Calculated properties

We ran B2GP-PLYP-D3(BJ)//ωB97X-D3(BJ) on gaseous BMe3(thf) (name: trimethyl(tetrahydrofuran)boron) (remark: not checked against measurements) and found that its vertical ionization energy is 9.42 eV and its adiabatic ionization energy is 7.90 eV.
We ran r2SCAN-D4//ωB97X-D3(BJ) on gaseous Co(CO)(NO)(py) (name: carbonyl(nitrosyl)(pyridine)cobalt) (remark: not checked against measurements) and found that its vertical ionization energy is 6.65 eV, its adiabatic ionization energy is 6.71 eV, its vertical electron affinity is 1.02 eV, its adiabatic electron affinity is 1.33 eV and its anion vertical detachment energy is 1.40 eV.
We ran ωB97M-V//ωB97X-D3(BJ) on gaseous Cr(CO)4(NMe3) (name: tetracarbonyl(trimethylamine)chromium) (remark: not checked against measurements; the double hybrid and the other functionals disagree) and found that its vertical ionization energy is 6.99 eV.
We ran ωB97M-V//ωB97X-D3(BJ) on gaseous MnCp(C2Me2)(CO) (name: (2-butyne)(carbonyl)(cyclopentadienyl)manganese) (remark: not checked against measurements; a ground state's spin is unsure) and found that its vertical ionization energy is 6.41 eV and its adiabatic ionization energy is 6.22 eV.
We ran B2GP-PLYP-D3(BJ)//ωB97X-D3(BJ) on gaseous Co(CO)2(NO)(NCMe) (name: (acetonitrile)dicarbonyl(nitrosyl)cobalt) (remark: not checked against measurements; an electronic state is unsure) and found that its vertical ionization energy is 7.76 eV.
When gaseous YEt2(OH) (name: diethyl(hydroxo)yttrium) is calculated with PBE0-D3(BJ)//ωB97X-D3(BJ) (remark: not checked against measurements), the vertical ionization energy is 7.50 eV, the adiabatic ionization energy (the cation is rearranged) is 6.89 eV, the adiabatic electron affinity (the anion is rearranged) is 0.48 eV and the anion vertical detachment energy (the anion is rearranged) is 0.79 eV.
We ran CCSD(T)//ωB97X-D3(BJ) on gaseous BCl2(dmae) (name: dichloro(2-dimethylaminoethoxy)borane) (remark: not checked against measurements) and found that its vertical ionization energy is 9.98 eV and its adiabatic ionization energy is 9.37 eV.
We ran B2GP-PLYP-D3(BJ)//ωB97X-D3(BJ) on gaseous BMe2(OPh) (name: dimethyl(phenoxy)borane) (remark: not checked against measurements) and found that its vertical ionization energy is 8.85 eV and its adiabatic ionization energy is 8.37 eV.
We ran PBE0-D3(BJ)//ωB97X-D3(BJ) on gaseous VCl3(OSiMe3) (name: trichloro(trimethylsiloxo)vanadium) (remark: not checked against measurements) and found that its vertical ionization energy is 8.69 eV, its adiabatic ionization energy is 8.22 eV, its vertical electron affinity is 2.62 eV, its adiabatic electron affinity is 3.32 eV and its anion vertical detachment energy is 3.90 eV.
When gaseous BMe2(hfac) (name: (hexafluoroacetylacetonato)dimethylborane) is calculated with ωB97M-V//ωB97X-D3(BJ) (remark: not checked against measurements), the vertical ionization energy is 9.83 eV, the adiabatic ionization energy is 9.06 eV, the vertical electron affinity is 1.71 eV, the adiabatic electron affinity is 2.27 eV and the anion vertical detachment energy is 2.70 eV.
When gaseous SeMe(NHtBu) (name: (tert-butylamido)(methyl)selenium) is calculated with PBE0-D3(BJ)//ωB97X-D3(BJ) (remark: not checked against measurements), the vertical ionization energy is 8.07 eV.
When gaseous NbCl5(NCMe) (name: (acetonitrile)pentachloroniobium) is calculated with r2SCAN-D4//ωB97X-D3(BJ) (remark: not checked against measurements), the vertical ionization energy is 9.52 eV, the adiabatic ionization energy is 9.14 eV, the vertical electron affinity is 2.01 eV and the anion vertical detachment energy (the anion is in loosely held pieces) is 3.46 eV.
We ran r2SCAN-D4//ωB97X-D3(BJ) on gaseous Mo(CO)4(py) (name: tetracarbonyl(pyridine)molybdenum) (remark: not checked against measurements) and found that its vertical ionization energy is 7.44 eV, its adiabatic ionization energy is 7.27 eV, its vertical electron affinity is 1.27 eV, its adiabatic electron affinity is 1.46 eV and its anion vertical detachment energy is 1.57 eV.
When gaseous MgCp(CF3) (name: (cyclopentadienyl)(trifluoromethyl)magnesium) is calculated with PBE0-D3(BJ)//ωB97X-D3(BJ) (remark: not checked against measurements), the vertical ionization energy is 9.30 eV, the adiabatic ionization energy is 8.87 eV, the adiabatic electron affinity is 0.50 eV and the anion vertical detachment energy is 1.27 eV.
When gaseous InBr3(OMe2) (name: tribromo(dimethyl ether)indium) is calculated with CCSD(T)//ωB97X-D3(BJ) (remark: not checked against measurements), the vertical ionization energy is 10.28 eV, the adiabatic ionization energy is 9.51 eV, the vertical electron affinity is 0.40 eV, the adiabatic electron affinity (the anion is in loosely held pieces) is 1.62 eV and the anion vertical detachment energy (the anion is in loosely held pieces) is 3.49 eV.
When gaseous Ge(dmae)2 (name: bis(2-dimethylaminoethoxo)germanium) is calculated with B2GP-PLYP-D3(BJ)//ωB97X-D3(BJ) (remark: not checked against measurements), the vertical ionization energy is 7.11 eV and the adiabatic ionization energy is 6.35 eV.
When gaseous GeCl3(hfac) (name: trichloro(hexafluoroacetylacetonato)germane) is calculated with B2GP-PLYP-D3(BJ)//ωB97X-D3(BJ) (remark: not checked against measurements), the vertical ionization energy is 10.81 eV, the adiabatic ionization energy is 9.97 eV, the vertical electron affinity is 1.41 eV, the adiabatic electron affinity is 2.75 eV and the anion vertical detachment energy is 3.44 eV.
We ran PBE0-D3(BJ)//ωB97X-D3(BJ) on gaseous Hf(OMe)4(OMe2) (name: (dimethyl ether)tetramethoxohafnium) (remark: not checked against measurements) and found that its vertical ionization energy is 8.65 eV and its adiabatic ionization energy (the cation is rearranged) is 7.90 eV.
We ran CCSD(T)//ωB97X-D3(BJ) on gaseous Mg(NH2)(NEt2) (name: amido(diethylamido)magnesium) (remark: not checked against measurements) and found that its vertical ionization energy is 7.43 eV, its adiabatic ionization energy is 7.17 eV, its adiabatic electron affinity is 0.21 eV and its anion vertical detachment energy is 0.90 eV.
We ran r2SCAN-D4//ωB97X-D3(BJ) on gaseous TeCl(OSiMe3) (name: chloro(trimethylsiloxo)tellurium) (remark: not checked against measurements) and found that its vertical ionization energy is 8.02 eV, its adiabatic ionization energy is 7.75 eV, its vertical electron affinity is 0.55 eV, its adiabatic electron affinity is 2.26 eV and its anion vertical detachment energy is 3.25 eV.
When gaseous MgCpCl (name: chloro(cyclopentadienyl)magnesium) is calculated with ωB97M-V//ωB97X-D3(BJ) (remark: not checked against measurements), the vertical ionization energy is 9.28 eV, the adiabatic ionization energy is 8.81 eV, the adiabatic electron affinity is 0.20 eV and the anion vertical detachment energy is 1.02 eV.
We ran ωB97M-V//ωB97X-D3(BJ) on gaseous SbCl2(NiPr2) (name: dichloro(diisopropylamido)antimony) (remark: not checked against measurements) and found that its vertical ionization energy is 8.28 eV, its adiabatic electron affinity is 1.40 eV and its anion vertical detachment energy is 3.21 eV.
We ran B2GP-PLYP-D3(BJ)//ωB97X-D3(BJ) on gaseous In(NH2)(NHtBu)2 (name: amidobis(tert-butylamido)indium) (remark: not checked against measurements) and found that its vertical ionization energy is 7.85 eV, its adiabatic ionization energy is 7.29 eV, its adiabatic electron affinity is 0.57 eV and its anion vertical detachment energy is 1.42 eV.
We ran ωB97M-V//ωB97X-D3(BJ) on gaseous Mg(EtCp)(NH2) (name: amido(ethylcyclopentadienyl)magnesium) (remark: not checked against measurements) and found that its vertical ionization energy is 8.20 eV and its adiabatic ionization energy is 8.02 eV.